Computed values

crystal, symmetry, case, method, result
CoNi4Cu5, C2/m, "(100) surface, 6.2 Å film", PBEsol, work function 4.66 eV
MgSc4C2S, "P-6m2, #187", "neutral sulfur-on-carbon antisite defect, periodic cell with 32 atoms", r2SCAN, mean radial displacement of the defect's first coordination shell (positive outward) 0.171 angstrom; max. displacement of host atoms 0.228 angstrom
Tl2ZrF6, "P-3m1, #164", "(10-10) facet, thickness t = 5.3 Å", r2SCAN, valence band maximum below the vacuum level 7.61 eV
LaCuS2, "P3m1, #156", -, HSE06, calculated lowest direct bandgap 3.053 eV
ordered AgCd1.5Hg0.5AlS4, "Pm, #6", -, PET-OMat-S (machine-learned potential), ΔHf -0.59 eV atom⁻¹
Ge4HfSnO8, P2/m, "neutral Ge vacancy (site 1 of 2), 42-atom cell, from the pure elements", PET-OMat-S (machine-learned potential), defect formation energy 1.78 eV
BeZn3SeTe3, "Cm, #8", "(010) facet, thickness t = 10.3 Å", HISS, calculated energy band gap 3.07 eV
Y2CoIr2Rh, "C2/m, #12", -, r2SCAN, B0 184 GPa
CuSn4, "P4/nbm, #125", "(101) facet, thickness t = 4.3 Å", LDA, work function 4.40 eV
FeB, "Cmcm, #63", "antimony incorporated on the iron sublattice, 1-in-12 replacement", PBEsol, density of electronic states g(E) within roughly 0.4 eV on either side of the Fermi level 0.685 states/eV per atom; spin polarization P close to the Fermi level -26.72 %; net spin magnetic moment per cell 6.104 μ_B; largest local spin magnetic moment μ_spin 0.893 μ_B
La2Ir3AgSb4, "C222, #21", "tin incorporated on the antimony sublattice (site 3 of 3), 1-in-12 replacement", HSE06, density of electronic states g(E) within roughly 0.4 eV on either side of the Fermi level 0.373 states/eV per atom
YCu2O4, C2/c, "As substituting for O, 1 in 16", HSE06, density of electronic states g(E) within roughly 0.4 eV on either side of the Fermi level 0.000 states/eV per atom; net spin magnetic moment per cell 5 μ_B; largest local spin magnetic moment μ_spin 0.716 μ_B
LiNbO3-type LiUO3, -, "(11-20) facet, thickness t = 10.8 Å", r2SCAN, electron affinity χ 3.35 eV
Ge2Si, "C2, #5", "aluminum incorporated on the silicon sublattice (next to 2 Ge and 2 Si), 1-in-16 replacement", GFN1-xTB (tight binding), calculated largest eigenvalue gap in the neighborhood of the Fermi level 0.406 eV; calculated ε(lowest unoccupied) − ε(highest occupied) 0.000 eV
GaAl2P3, "P31m, #157", -, HSE06, calculated largest eigenvalue gap in the neighborhood of the Fermi level 2.447 eV; calculated ε(lowest unoccupied) − ε(highest occupied) 2.447 eV
ordered Cu2ZnSn0.5Ge0.5Se4, "Amm2, #38", -, AK13, median photon energy of the optical transitions 3.631 eV